DFT results

With HSE06, we obtain for the neutral W vacancy in a sheet of WS2 (36-atom cell) a VBM depth below vacuum of 6.01 eV.
With HSE06@PBE, we obtain for a nanosheet of Ga8TeSe3S4 a calculated Eg of 2.78 eV.
Calculations on HfGeSn2O8 (Immm) with GGA-PBE yield an incompressibility of 183 GPa.
Calculations on Sn2Ge2C (#8) with GGA-PBE yield a V/N of 22.6 Å³/atom.
With PET-MAD-S 1.6 (machine-learned potential), we obtain for PbSiGe2 (#160) a V/N of 26.5 Å³/atom.
Calculations on Hg4SeS3 (P-43m) with LDA yield a V/N of 25.6 Å³/atom.
Calculations on Ti4C2TeSe3 (Amm2) with r2SCAN+rVV10 (remark: doubtful: it includes the strain energy of another functional's geometry) yield an E_mix (ref. Ti2CTe2 and Ti2CSe2, both I4/mmm) of -3.187 meV/atom.
With GGA-PBE, we obtain for the (11-20) surface of Ag2GaSn (P-6m2) (4.8 Å film) a mean NN distance of 2.753 Å, a film thickness measured between the outermost atomic centers of 3.274 Å and a minimum interatomic distance of 2.689 Å.
With GGA-PBEsol, we obtain for the neutral Y vacancy in YRu3B2 (#191) (36-atom cell, from the pure elements) a defect formation energy of 4.46 eV.
Calculations on an O-for-F substitution in AgAuF4 (#140) (12.5% O) with GGA-PBE yield a total spin moment per cell of 1 Bohr magnetons and a maximum local spin moment of 0.318 Bohr magnetons.
Calculations on a (110) slab of Ba3Sr (#225) (3.4 Å film) with rSCAN (remark: doubtful) yield a density of states within about 0.2 eV of the Fermi energy of 2.123 states/eV per atom.
With PET-OMat-S (machine-learned potential), we obtain for the neutral N vacancy (site 3 of 8) in Sn3GeSi2N8 (#6) (28-atom cell, from the pure elements) a defect formation energy of 1.64 eV.